Calculated properties

SnSi3C4 (P3m1), neutral Sn-on-Si antisite (site 1 of 3), 32-atom cell, from the pure elements | LDA (remark: doubtful: it includes the strain energy of another functional's geometry) | defect formation enthalpy ΔH_f: 2.19 eV
Cd2HgS3 (I-4m2), neutral Hg interstitial, under +1% of biaxial strain in the (001) plane, 30-atom cell, from the pure elements | optB86b-vdW (remark: doubtful: it includes the strain energy of another functional's geometry) | defect formation enthalpy ΔH_f: 2.26 eV
Al2BAs3 (#156), neutral As antisite on the Al site (site 2 of 2), supercell size: 24 atoms, reference: pure elements | PBE | defect formation enthalpy ΔH_f: 2.23 eV
NbReSi (#157), neutral Re antisite on the Si site (6-fold site), supercell size: 27 atoms, reference: pure elements | PBEsol (remark: doubtful: it includes the strain energy of another functional's geometry) | defect formation enthalpy ΔH_f: 2.60 eV
Hg4S2TeSe (#115), neutral Hg self-interstitial, supercell size: 32 atoms, reference: pure elements | PBEsol | defect formation enthalpy ΔH_f: 1.11 eV
2H-WSe2, neutral H interstitial defect, 24-atom cell, W-rich growth conditions | optB88-vdW (remark: doubtful: it includes the strain energy of another functional's geometry) | defect formation enthalpy ΔH_f: 1.21 eV
cubic Sc2O3, neutral O vacancy, 40-atom cell, Sc-rich growth conditions | MACE-MPA-0 (machine-learned potential) | defect formation enthalpy ΔH_f: 0.07 eV
TaNb5N6 (Pmm2), neutral N vacancy (site 3 of 4), 24-atom cell, from the pure elements | SevenNet-l3i5 (machine-learned potential) | defect formation enthalpy ΔH_f: 3.60 eV
Ga5AlSb6 (P3m1), neutral Sb vacancy (site 5 of 6), 36-atom cell, from the pure elements | r²SCAN | defect formation enthalpy ΔH_f: 3.65 eV
Ba2ZrTiO6 (#225), neutral Ba self-interstitial, supercell size: 30 atoms, reference: pure elements | PBEsol (remark: doubtful) | defect formation enthalpy ΔH_f: 9.76 eV
A-type Y2O3 (#164), neutral O vacancy (4-fold site), 30-atom cell, O-rich growth conditions | PBEsol | defect formation enthalpy ΔH_f: 6.57 eV
CoZnO3 (#148), neutral Co antisite on the Zn site, supercell size: 40 atoms, reference: pure elements | SCAN (remark: doubtful: it includes the strain energy of another functional's geometry) | defect formation enthalpy ΔH_f: 0.32 eV
zincblende GaP, neutral H interstitial defect, 32-atom cell, Ga-rich growth conditions | PBE | defect formation enthalpy ΔH_f: 1.99 eV
KLiTa2O6 (#5), neutral Ta vacancy (site 2 of 2), supercell size: 30 atoms, reference: pure elements | LAK (remark: doubtful: it includes the strain energy of another functional's geometry) | defect formation enthalpy ΔH_f: 17.21 eV
Cd7HgSe6Te2 (#38), neutral Te antisite on the Cd site (site 4 of 4), supercell size: 32 atoms, reference: pure elements | r2SCAN+D3(BJ)-ATM (remark: doubtful: it includes the strain energy of another functional's geometry) | defect formation enthalpy ΔH_f: 2.92 eV
In3GaAl2N6 (P3m1), neutral Al-on-In antisite (site 2 of 3), 36-atom cell, from the pure elements | PBEsol | defect formation enthalpy ΔH_f: -3.24 eV
ScGa2AlN4 (P3m1), neutral Ga vacancy (site 1 of 2), 32-atom cell, from the pure elements | revPBE (remark: doubtful: it includes the strain energy of another functional's geometry) | defect formation enthalpy ΔH_f: 6.70 eV
zincblende ZnSe, neutral Li interstitial defect, 32-atom cell, Se-rich growth conditions | PBE | defect formation enthalpy ΔH_f: 0.40 eV
LaYO3 (#156), neutral O self-interstitial, supercell size: 30 atoms, reference: pure elements | PBEsol | defect formation enthalpy ΔH_f: 0.32 eV
NaTh3 (#221), neutral Na vacancy, 32-atom cell, Na-rich growth conditions | r2SCAN+SOC (remark: doubtful: it includes the strain energy of another functional's geometry) | defect formation enthalpy ΔH_f: 0.92 eV
Bi2O2Se (#139), neutral Cu interstitial defect, supercell size: 25 atoms, reference: pure elements | PBE | defect formation enthalpy ΔH_f: 1.55 eV
Hf3Zr2N5 (#166), neutral Zr vacancy, supercell size: 30 atoms, reference: pure elements | r2SCAN+SOC (remark: doubtful: it includes the strain energy of another functional's geometry) | defect formation enthalpy ΔH_f: 2.44 eV
Mg7ZnO8 (#12), neutral O self-interstitial, supercell size: 32 atoms, reference: pure elements | MACE-MPA-0 (machine-learned potential) | defect formation enthalpy ΔH_f: 2.22 eV
Ti2SeS (#44), neutral S vacancy, supercell size: 32 atoms, reference: pure elements | MACE-MPA-0 (machine-learned potential) | defect formation enthalpy ΔH_f: 3.88 eV
SnSb2Te4, neutral Sn vacancy in a sheet, supercell size: 28 atoms, reference: pure elements | optB88-vdW (remark: doubtful: it includes the strain energy of another functional's geometry) | defect formation enthalpy ΔH_f: 1.37 eV
Mg2CdZnS4 (#160), neutral Mg vacancy (site 2 of 2), supercell size: 32 atoms, reference: pure elements | MACE-MPA-0 (machine-learned potential) | defect formation enthalpy ΔH_f: 4.91 eV
Mg3ZnF8 (#47), neutral Mg vacancy (site 3 of 3), supercell size: 36 atoms, reference: pure elements | SevenNet-0+D3(BJ) (machine-learned potential) | defect formation enthalpy ΔH_f: 11.95 eV
BaIn2SiGe (#107), neutral Ge vacancy, supercell size: 25 atoms, reference: pure elements | PBEsol (remark: doubtful) | defect formation enthalpy ΔH_f: 0.26 eV
In4AlAsP4 (#8), neutral Al antisite on the In site (site 3 of 4), supercell size: 30 atoms, reference: pure elements | SCAN (remark: doubtful: it includes the strain energy of another functional's geometry) | defect formation enthalpy ΔH_f: -0.69 eV
Ba3TiFe2O9 (#164), neutral O vacancy (site 2 of 3), supercell size: 30 atoms, reference: pure elements | LAK (remark: doubtful: it includes the strain energy of another functional's geometry) | defect formation enthalpy ΔH_f: 1.20 eV
dhcp Pd, neutral C interstitial defect, supercell size: 36 atoms, reference: pure elements | r²SCAN | defect formation enthalpy ΔH_f: 0.35 eV
Ti5Ga4 (P63/mcm), neutral Ti vacancy (14-fold site), 36-atom cell, Ga-rich | PBEsol | defect formation enthalpy ΔH_f: 1.80 eV